Computed values

formula; symmetry; case; theory; remark; result
monoclinic BSF; P2₁/m; neutral F vacancy (VF), vs. pure elements, 24 atoms/cell; rVV10; -; defect formation energy 5.73 eV
cubic CaRhCu₄; F-43m; -; r2SCAN+D3(BJ)-ATM; -; near-Fermi-level density of states (DOS, window half-width ≈ 0.4 eV) 0.376 states/eV per atom
Au4Ag3Al; P4/mmm; neutral Ag-on-Au antisite (13-fold site), 32-atom cell, from the pure elements; MS1; doubtful: it includes the strain energy of another functional's geometry; defect formation energy 0.36 eV
tetragonal Ru₆Pt₄CuNiAl₄; I4/mmm; -; r2SCAN; -; "near-Fermi-level density of states (DOS, window half-width ≈ 0.4 eV) 0.868 states/eV per atom; mixing enthalpy with respect to P4/mmm Ru₃Pt₂NiAl₂ and P4/mmm Ru₃Pt₂CuAl₂ -0.063 meV atom⁻¹"
rhombohedral Sc₃S₂; R-3m; -; PBEsol; -; formation enthalpy -1.61 eV/atom
InSnBr3; R-3; -; HSE06; -; calculated band gap 2.45 eV
SmSF; P4/nmm; (100) surface, 3.9 Å film; r2SCAN; -; VBM depth below vacuum 6.75 eV
tetragonal CaCo₂Si₂N; I4/mmm; P replacing N (PN), substituted fraction x = 1/5; HSE06; -; near-Fermi-level density of states (DOS, window half-width ≈ 0.4 eV) 0.289 states/eV per atom
Mg6La2Si3; P31m; neutral Mg vacancy (7-fold site), 66-atom cell; PBEsol; doubtful; near-Fermi-level density of states (DOS, window half-width ≈ 0.4 eV) 0.325 states/eV per atom
tetragonal La₂Sc₂BiSb; I4mm; -; PBEsol; -; bulk modulus K 65 GPa
delafossite AgAlO2; R-3m; Nb substituting for Al, 1 in 13; r2SCAN+SOC; -; ΔE_sub 3.33 eV
SrMnNiGe2; I-4m2; neutral Sr interstitial, 25-atom cell, from the pure elements; MACE-MPA-0 (machine-learned potential); -; defect formation energy 4.29 eV
α-Ti; -; Co substitutional (CoTi), substituted fraction x = 1/36; r2SCAN+rVV10; -; ΔE_sub 0.77 eV
monoclinic Sc₆GeTe₃S₂; C2; -; HSE06; -; "near-Fermi-level density of states (DOS, window half-width ≈ 0.4 eV) 0.384 states/eV per atom; mixing enthalpy with respect to C2/m Sc₆GeS₅ and C2/m Sc₆GeTe₅ 50.76 meV atom⁻¹"
rhombohedral Bi₂Te₃; -; Na replacing Bi (NaBi), substituted fraction x = 1/14; PET-OMAD-S (machine-learned potential); doubtful: it includes the strain energy of another functional's geometry; ΔE_sub -0.53 eV
tetragonal Ti₂Ge; I4/mcm; (101) facet, film 3.9 angstroms in thickness; SCAN+rVV10; doubtful: it includes the strain energy of another functional's geometry; surface energy 2.16 J m⁻²
cubic Y₂Ni₂O₇; Fd-3m; -; PBEsol0; -; "calculated widest band gap in the vicinity of the Fermi level 2.487 eV; calculated energy gap between occupied and unoccupied states 2.487 eV"
beta-GaSe; P63/mmc; Be substituting for Ga, 25% Be; r2SCAN+D3(BJ); -; "cell length a 3.714 Å; lattice constant c 15.38 Å; mean dopant-site bond length (CN = 4) 2.244 Å; relative change in volume per atom -6.257 %"
tetragonal HfSnTe₂; P4mm; -; rVV10; -; calculated band gap 0.00 eV
orthorhombic Sn₃SiO₈; Immm; neutral Sn vacancy (VSn) (site 1 of 2), cell size N_atoms = 36; vdW-DF-cx; -; "net spin magnetization integrated over the cell 4 μ_B; maximum local spin moment 0.499 μ_B"
Ag2InGaGeO6; C2; -; r2SCAN; -; formation enthalpy -1.42 eV/atom
monoclinic Tl₂HfSe₃; P2₁/m; (010) facet, film 5.9 angstroms in thickness; LDA; -; calculated minimum vertical band gap 1.429 eV
orthorhombic Sn₂PbTeO₄Br₂; Amm2; -; HSE06; doubtful: the cell and its end members may not have kept one structure; mixing enthalpy with respect to Amm2 Pb₃TeO₄Br₂ and Amm2 Sn₃TeO₄Br₂ 9.059 meV atom⁻¹
trigonal Cd₃SSe₂; P31m; Te replacing Se (TeSe) (site 2 of 2), substituted fraction x = 1/12; RS-DDH; -; "calculated widest band gap in the vicinity of the Fermi level 1.655 eV; calculated energy gap between occupied and unoccupied states 1.655 eV"